First-principles data

1. P6_3/mmc Sc2O2S (0001)/Pmc2_1 ScAlN2 (100) [wurtzite (11-20)] junction: r2SCAN+rVV10 interfacial work of separation 1.93 J/m², shortest distance across the interface 1.80 Å, interface dipole -0.613 eV
2. Pna2_1 ZnSiN2 (010)/P4_2/nmc HfO2 (001) junction: r2SCAN+rVV10 interfacial work of separation 3.24 J/m², shortest distance across the interface 1.65 Å, interface dipole -0.252 eV
3. P6/mmm YGa2 (0001)/F-43m InAs (111)A junction: r2SCAN+rVV10 (remark: this method failed a lab check: work of separation) interfacial work of separation 2.23 J/m²
4. Pm-3m YAg (111)/Fm-3m Ni (111) junction: r2SCAN+rVV10 interfacial work of separation 3.15 J/m², shortest distance across the interface 2.57 Å, contact potential -1.38 eV
5. P6_3/mmc Co (0001)/P-6m2 WN (0001) junction: r2SCAN+rVV10 interfacial work of separation 5.77 J/m², shortest distance across the interface 2.41 Å, contact potential -0.201 eV
6. Pca2_1 ZrO2 (110)/F-43m InAs (110) junction: r2SCAN+rVV10 interfacial work of separation 0.727 J/m², shortest distance across the interface 2.09 Å, interface dipole -1.45 eV
7. P-3m1 SrZn2As2 (0001)/F-43m BeSe (110) junction: r2SCAN+rVV10 interfacial work of separation 0.448 J/m², shortest distance across the interface 2.44 Å, interface dipole -0.292 eV
8. Pbam PbZrO3 (001)/I-42d CdSnAs2 (100) junction: r2SCAN+rVV10 interfacial work of separation 0.496 J/m², shortest distance across the interface 1.82 Å, interface dipole -0.831 eV
9. I-42d CaGeN2 (110)/R-3m RbTmO2 (10-14) junction: r2SCAN+rVV10 interfacial work of separation 1.38 J/m², shortest distance across the interface 1.93 Å, interface dipole 1.90 eV
10. P42/mnm MgF2(110) on P-3m1 BaMg2P2(0001): r2SCAN+rVV10 interfacial work of separation 0.606 J/m², shortest distance across the interface 1.97 Å, interface dipole 0.324 eV
11. P6/mmm AlB2 (10-11)/F-43m InP (111)A junction, fit 4: r2SCAN+rVV10 (remark: this method failed a lab check: work of separation) interfacial work of separation 1.33 J/m²
12. F-43m YNiBi (110)/Fd-3m La2Hf2O7 (110) junction: r2SCAN+rVV10 interfacial work of separation 0.866 J/m², shortest distance across the interface 1.95 Å, interface dipole 1.68 eV